When GaB<sub>5</sub>N<sub>4</sub>P<sub>2</sub> (Amm2, orthorhombic) (under 2 GPa pressure) is calculated with PBE+D3(BJ), the longest distance from N to its first shell of neighbours is 1.586 Å and the change in volume is -5.660 %.